Calculated properties

Within rev-vdW-DF2, SiH2Cl2 adsorbed on Si-terminated IrSi(011) (axes b < a < c) precovered with 2.5 CH2CHCH2 per nm² (in-plane cell area 1.57 nm²) (remark: this method missed its lab check on clean surfaces) is found to have an adsorption energy (negative if bound) of -0.37 eV.

Within rev-vdW-DF2, Pd2/MoS2 monolayer, freestanding, with 1 in 16 top S atoms vacant (lowest-energy structure found, unreacted with the surface) (remark: the same calculation in r2SCAN+rVV10 missed its lab check; the flat form isn't level) is found to have an energy per atom relative to the bulk metal of 0.72 eV and a binding energy per atom against free atoms (positive if bound) of 3.31 eV.

adsorbed RuF5 on Al/Ru-terminated RuAl(110) was studied in rev-vdW-DF2 (remark: this method missed its lab check on binding energies), where its harmonic free energy of adsorption at 10 Pa (200 °C) equals -4.02 eV, its harmonic free energy of adsorption at 10 Pa (300 °C) equals -3.74 eV and its harmonic free energy of adsorption at 10 Pa (400 °C) equals -3.46 eV.

an isolated Co adatom on Ru(0001) with 25% Pt in the top layer was studied in r2SCAN+rVV10 (remark: this method missed its lab check on metal adatoms; the added element's arrangement is assumed), where its adsorption energy from the free atom (negative if bound) equals -3.934 eV.

Within ωB97M-V/SMD//B3LYP-D4, hydrolytic cleavage of the silicon–carbon bond of the low-k organosilicate model compound Si(OH)3-CH3 by H3O⁺ in aqueous acid (extra explicit H2O: 4, etchant: 1 mol/L, mechanism: dissociative) (remark: this method missed its lab check; a structure keeps a stray imaginary mode; probably too high, as the hydronium must stay beside the bond) is found to have a gas-phase electronic part of the Gibbs energy barrier at 25 °C of 79.9 kJ/mol, a continuum solvation part of the Gibbs energy barrier at 25 °C of 40.2 kJ/mol, a zero-point part of the Gibbs energy barrier at 25 °C of -2.7 kJ/mol, a thermal enthalpy part of the Gibbs energy barrier at 25 °C of -0.3 kJ/mol and an entropic (-TΔS) part of the Gibbs energy barrier at 25 °C of 50.5 kJ/mol.

a single V adatom supported on a MoTe2 monolayer sheet was studied in r2SCAN+rVV10 (remark: the program warned about an electronic state), where its distance to the nearest Te atom (at its lowest site) equals 2.60 Å, its height above the clean surface's outermost atom (at its lowest site) equals 1.45 Å, its Bader charge (at its lowest site) equals 0.76 e and its magnitude of its Hirshfeld spin moment (at its lowest site) equals 3.37 μB.

Within HSE, the point defect Ru_In in c-diindium trioxide (charge +1, spin 1, on the In site with 6 O at a mean 2.18 Å, about Ci symmetry, nucleus: In with 6 O at 2.11 to 2.22 Å, 3.83 Å from the atom with the most spin, mean of 2 alike) (remark: the isotropic part lacks core polarization) is found to have an isotropic ¹¹⁵In hyperfine coupling a of 14.3 MHz and an axial ¹¹⁵In hyperfine coupling b (A∥ = a + 2b) of 1.22 MHz.

The point defect Mo_C in cubic diamond (carbon) (defect charge +1, electron spin 1/2, point symmetry close to C_2v) was studied in DD-PBE0 on HSE06 geometries, where its net spin on all the C atoms equals 0.25 electrons and its net spin on all the Mo atoms equals 0.75 electrons.

CHCC* dissociation to CCC* + H* on the (110) face of Al-terminated D0₂₃ (ZrAl3-type) ZrAl3 was studied in RPBE//rev-vdW-DF2 (remark: not checked against measurements), where its reaction energy (each species adsorbed separately) equals -0.13 eV.

Within r2SCAN+rVV10, a free-standing (001) slab of polar orthorhombic (Pca21) ZrO2 with 6 cation layers (c-polar, 1×2 cell, 2 OH⁻ on the +P face and 2 H⁺ on the −P face, 1 Nb-for-Zr and 1 N-for-O per 53 Å² cell, dopants in the surface cation layer at the −P end) (remark: not checked against measurements; sensitive to the arrangement of H; the k-mesh can miss a band edge) is found to have an ionisation energy (polarization's positive face) of 6.82 eV, an ionisation energy (polarization's negative face) of 6.98 eV, an electron affinity (polarization's positive face) of 2.85 eV, an electron affinity (polarization's negative face) of 3.00 eV and a calculated band gap (counting any surface states) of 3.98 eV.

Within PW6B95-D3(BJ)//ωB97X-D3(BJ), the gas-phase silylation Ni(Me-amd)2 + Si2H6 → Ni(Me-amd)(SiH3) + SiH3N(C(CH3)(NCH3))(CH3) (Me-amd: N,N'-dimethylacetamidinate) (remark: not checked against measurements; spin-contaminated; a far lower saddle may exist) is found to have a transition-state enthalpy at 298 K (relative to the separated reactants, singlet path, step 1 of 2) of 56.5 kJ/mol.

Within GGA-PBEsol, antisite mixing between the sublattices of tetragonal moly disilicide (space group I4/mmm, #139) (degree of long-range order 0.50 on a scale from 0 (random) to 1 (ordered), ferromagnetic initial guess) (remark: the lattice partly rebuilt itself on relaxing; a cell changed shape, which a film might not allow; relaxed without spin) is found to have a mean size of an atom's magnetic moment of 0.00 μB and a largest size of an atom's magnetic moment of 0.00 μB.